DFT results

According to PBE+D3(BJ), 1T-SnSe2 [P-3m1] has an orientationally averaged effective hole mass (harmonic average) of 0.551 m_e.